Q: What does r2SCAN+rVV10 give for WF₆ adsorbed on amorphous Al₂O₃ with 7.2 F per nm² (molecular adsorbate, areal density 0.90 nm⁻²) (remark: one small patch, and a learned potential made the glass; the surface is metastable, as it has a lower form; a bond of the surface opens)?
A: The adsorption-induced deformation energy of the surface is 7.31 eV, the E(adsorbate in adsorbed geometry) − E(relaxed free adsorbate) is 5.08 eV, the interaction energy of the deformed adsorbate and surface is -14.41 eV and the E_ads,nl (nonlocal dispersion part of the adsorption energy) is -0.38 eV.

Task: estimate the transition-state theory on rev-vdW-DF2//r2SCAN+rVV10 result for (benzene)(1,3-cyclohexadiene)ruthenium adsorbed on a full inhibitor layer of acetylacetone (enol) (bound by Hacac + NH2* → C5H7O2* + NH3; 3.4 per nm²), less one molecule per cell, on amorphous Si3N4 with 4.3 NH2 and 4.3 NH per nm² (1.16 nm² cell, gas at 10 Pa) (remark: not checked against measurements; one patch of a glass that a learned potential made; the slab has a lower form; with estimated vibrations).
Answer: log10 of the equilibrium site occupancy (fraction of sites) by the intact molecule at 250 °C, neglecting reactions -9.5